Computed values

When K2LiScSb2 (P-4m2) is calculated with hybrid DFT (HSE06), the calculated band gap is 1.85 eV.